1. clean Ge(001)-2×1, neutral Se atom on Ge's site, 1.28 nm² cell: r²SCAN+rVV10 average Se bond length to host neighbours, layer 9 2.61 angstrom